Computed values

formula & symmetry & case & functional & remark & result \\
\hline
hexagonal lanthanum sesquioxide & P$\bar{3}$m1, No. 164 & Bi on the La site (Bi$_\text{La}$), total spin moment of 0 μB in the +2 charge state and 1 μB in the +1 charge state & r²SCAN & one charge is never the lowest (negative U); the host also self-traps holes; such energies were too low in their lab check & vertical photoionization energy (hole release from charge +2) 2.46 eV \\
corundum (aluminum(III) oxide) & - & Si on the Al site (Si$_\text{Al}$), total spin moment of 1 μB in the -2 charge state and 0 μB in the -3 charge state & DD-r²SCAN & such values missed their lab check & vertical photoionization energy (electron release from charge -3) 3.90 eV; vertical emission energy if radiative (hole capture at charge -3) 6.25 eV \\
wurtzite gallium mononitride & P6$_3$mc, No. 186 & Fe-Al pair (Fe$_\text{Ga}$–Al$_\text{Ga}$), total spin moment of 5 μB in the 0 charge state and 4 μB in the -1 charge state & HSE06 & such energies were too low in their lab check & vertical photoionization energy (electron release from charge -1) 1.08 eV; vertical emission energy if radiative (hole capture at charge -1) 2.13 eV \\
m-hafnium(IV) oxide & - & Cu-Sc pair (Cu$_\text{i}$–Sc$_\text{Hf}$), spin magnetic moments of 0 and 1 μB in charge states 0 and -1, respectively, metastable in charge state 0 & DD-r²SCAN & one charge is never the lowest (negative U); such values missed their lab check & vertical photoionization energy (electron release from charge -1) 2.24 eV \\
B4 zinc monoxide & - & C on the O site (C$_\text{O}$), total spin moment of 2 μB in the 0 charge state and 1 μB in the -1 charge state & HISS & such values missed their lab check & vertical photoionization energy (electron release from charge -1) 1.48 eV; vertical emission energy if radiative (hole capture at charge -1) 1.98 eV \\
anatase titanium(IV) oxide & - & N on the O site (N$_\text{O}$), spin magnetic moments of 0 and 1 μB in charge states +1 and 0, respectively, metastable in charge state +1 & DD-r²SCAN & one charge is never the lowest (negative U); a lower electronic state was found; the host also self-traps holes; such values missed their lab check & vertical photoionization energy (hole release from charge +1) 1.63 eV \\
antiferrodistortive strontium titanium trioxide & - & Ru on the Ti site (Ru$_\text{Ti}$), total spin moment of 1 μB in the -1 charge state and 0 μB in the -2 charge state & HISS & depends on the cell's size; may include a distortion of the host itself; such values missed their lab check & vertical photoionization energy (electron release from charge -2) 1.46 eV; vertical emission energy if radiative (hole capture at charge -2) 2.60 eV \\
beta-trisilicon tetranitride & - & H-H pair (H$_\text{i}$–H$_\text{i}$), spin magnetic moments of 1 and 0 μB in charge states -1 and -2, respectively, metastable in charge state -2 & DD-r²SCAN & one charge is never the lowest (negative U); a lower electronic state was found; the pair isn't bound at some charges; such values missed their lab check & vertical photoionization energy (electron release from charge -2) 2.96 eV; vertical emission energy if radiative (hole capture at charge -2) 3.99 eV \\
HfZrO$_4$ (hafnium zirconate) & Pc, No. 7 & S on the O site (S$_\text{O}$), O site, 2 Hf + 1 Zr neighbours at a mean 2.11 Å, net moment 1 μB at charge +3 and 0 μB at charge +2, metastable form at charge +3 & DD-r²SCAN & one charge is never the lowest (negative U); the host also self-traps holes; such values missed their lab check & vertical photoionization energy (hole release from charge +3) 2.18 eV \\
diamond cubic elemental silicon & - & interstitial Si (Si$_\text{i}$), total spin moment of 0 μB in the 0 charge state and 1 μB in the -1 charge state & HISS & such values missed their lab check & vertical photoionization energy (electron release from charge -1) 0.13 eV; vertical emission energy if radiative (hole capture at charge -1) 1.29 eV \\
4H-SiC & P63mc & vacancy of Si next to interstitial F, on the quasi-cubic site of Si, net spin 1 μB at charge -2 and 0 μB at charge -3 & HISS & such values missed their lab check & vertical photoionization energy (electron release from charge -3) 0.89 eV; vertical emission energy if radiative (hole capture at charge -3) 2.79 eV \\